DFT results

transition-state theory on HSE06-D3(BJ)//r2SCAN+rVV10 run on amorphous SiO2 with 4.1 OH per nm², carrying the product of O-H* + RuCp2 → O-Ru(C5H5)* + CpH, reaction Ru(C5H5)* + H2 → RuH(C5H5)* + H* (with that H on an atom that held the fragment), 1.45 nm² cell, gas at 10 Pa (remark: not checked against measurements; one patch of a glass that a learned potential made; the precursor's own reaction is doubtful; the product can fall back, so it assumes a further step that takes 1 s; the slab has a lower form) finished: log10 of the site-normalised net rate (s⁻¹) at 150 °C, parallel reactions not considered = -15.9, log10 of the site-normalised net rate (s⁻¹) at 250 °C, parallel reactions not considered = -14.9, log10 of the site-normalised net rate (s⁻¹) at 350 °C, parallel reactions not considered = -14.3, log10 of the site-normalised net rate (s⁻¹) at 450 °C, parallel reactions not considered = -13.8